| compound | system | method | remark | result |
|---|---|---|---|---|
| reaction Al(CH3)2* + CuI* → Al(CH3)2I* + Cu* on the Al-terminated θ-CuAl2(001) surface | - | RPBE//rev-vdW-DF2 | this method puts whole depositions too far uphill; the surface itself rearranges | reaction energy for separately adsorbed reactants and products 0.06 eV |
| reaction RuF* → Ru* + F* on Ru(0001) precovered with 9.8 NH per nm² | 1.02 nm² cell | rev-vdW-DF2 | the barrier may be too high, as the path starts above the reactants' lowest state | ruthenium-fluorine distance in the activated complex (bond being broken) 2.17 angstrom; rigid-slab imaginary frequency at the first-order saddle point, given as a positive number 122 1/cm; net Bader charge on the adsorbate in the activated complex -0.01 e; ZPE difference between transition state and initial state -0.02 eV |